Calculated properties

HSE06 + spin-orbit coupling predicts that the AlGaP (Al fraction 0.25)/Al0.0625Ga0.9375As0.25P0.75 interface, strained to GaP (001) has an electron barrier from the first layer into the second of 0.0935 eV, a hole barrier from the first layer into the second of -0.327 eV, a computed first layer's gap of 2.23 eV and a computed second layer's gap of 1.99 eV.
r2SCAN+rVV10 predicts that the Rh2P(110)/Co2MnSi(110) interface has a work of separation of 4.45 J/m², a shortest distance across of 2.34 Å and a contact potential of 0.0888 eV.
r2SCAN+rVV10 with HSE06 band edges predicts that TiO2(110) (P4_2/mnm) with a BaZnF4(010) overlayer has a valence offset (film less substrate) of -2.06 eV and a conduction offset (film less substrate) of 1.73 eV.
DFT (r2SCAN) gives Co4Rh4Si (I4/mmm, tetragonal) a largest atomic moment of 2.19 μB, a magnetisation of 1.12 T, a size of the spin polarisation at Fermi level of 59 % and a lead of parallel spins over the best other order of 69 meV per magnetic atom.
r2SCAN+rVV10 predicts that the Au(111)/SrCO3(100) interface, fit 2 has a shortest distance across of 2.64 Å and an interface dipole of 0.528 eV.
r2SCAN+rVV10 with HSE06 band edges gives the CrB4(001)/rhombohedral LaAlO3(0001) interface (remark: this method failed a lab check: a barrier's change between two metals on one substrate) an electron barrier of 1.35 eV and a hole barrier of 3.90 eV.
r2SCAN+rVV10 with HSE06 band edges predicts that Fm-3m Pb(100) on Pnnm Bi2O2S(021) (remark: this method failed a lab check: a barrier's change between two metals on one substrate) has an electron barrier of -0.568 eV and a hole barrier of 1.90 eV.
r2SCAN+rVV10 gives the MoC(10-11)/Mg2Ge(111) interface (remark: this method failed a lab check: work of separation) a work of separation of 2.39 J/m².
r2SCAN+rVV10 predicts that the Pb2O3(100)/BeTe(110) interface has a work of separation of 1.19 J/m², a shortest distance across of 1.48 Å and an interface dipole of -1.08 eV.
r2SCAN+rVV10 with HSE06 band edges gives RbLuSe2(10-14) with a CuBSe2(110) overlayer a valence offset (film less substrate) of 0.127 eV and a conduction offset (film less substrate) of -0.183 eV.
r2SCAN+rVV10 with HSE06 band edges gives Pmc21 AlGaN2(100) [wurtzite (11-20)] on R-3 ZnPtF6(01-12) a valence offset (film less substrate) of 1.05 eV and a conduction offset (film less substrate) of 1.17 eV.
r2SCAN+rVV10 predicts that the MgAu(100)/NiSi(011) interface, fit 2 has a work of separation of 2.54 J/m², a shortest distance across of 2.52 Å and a contact potential of 0.0668 eV.
r2SCAN+rVV10 with HSE06 band edges gives PbS(110) with a Ga7Te10(01-12) overlayer a valence offset (film less substrate) of 0.0859 eV and a conduction offset (film less substrate) of 1.13 eV.
DFT (r2SCAN) predicts that YZr4N4 (C2/m, monoclinic) has a bulk modulus of 199 GPa.
r2SCAN+rVV10 with HSE06 band edges predicts that AgLaOS(001) with a BeO(11-20) overlayer has a valence offset (film less substrate) of -4.24 eV and a conduction offset (film less substrate) of 2.96 eV.
r2SCAN+rVV10 predicts that the CuAl(001)/TiN(100) interface has a work of separation of 1.59 J/m², a shortest distance across of 1.90 Å and a contact potential of 1.62 eV.
r2SCAN+rVV10 predicts that Pmmn Ag3Sn(001) on Pna21 BeSiN2(100) has a shortest distance across of 2.15 Å and an interface dipole of -0.0448 eV.
r2SCAN+rVV10 with HSE06 band edges gives Amm2 BaTiO3(100) on P-3m1 CaZn2P2(0001) a valence offset (film less substrate) of -3.33 eV and a conduction offset (film less substrate) of -1.31 eV.
DFT (r2SCAN) gives Sn in contact with amorphous SiO2 (remark: a learned potential made the glass) an effective work function of 4.13 eV, a work function of the parted electrode of 4.24 eV and a unrelaxed work of separation of 0.037 J/m².
DFT (r2SCAN) predicts that AuSc in contact with amorphous Al2O3 (remark: a learned potential made the glass) has a work function of the parted electrode of 3.19 eV and a unrelaxed work of separation of 2.61 J/m².
r2SCAN+rVV10 predicts that Pnma Pd3B(010) on P21 HfZrO4(10-2) [ferroelectric hafnia (210)] (remark: this method failed a lab check: work of separation) has a work of separation of 1.40 J/m².
r2SCAN+rVV10 predicts that the Mo2N(100)/Cu(111) interface has a work of separation of 3.02 J/m², a shortest distance across of 2.57 Å and a contact potential of -0.899 eV.
r2SCAN+rVV10 gives the Ba2OTe(001)/HoN(100) interface, fit 2 a work of separation of 0.465 J/m², a shortest distance across of 3.17 Å and an interface dipole of -0.245 eV.
r2SCAN+rVV10 with HSE06 band edges gives Ge(110) with a Na2S(110) overlayer, fit 3 a valence offset (film less substrate) of -2.79 eV and a conduction offset (film less substrate) of 0.124 eV.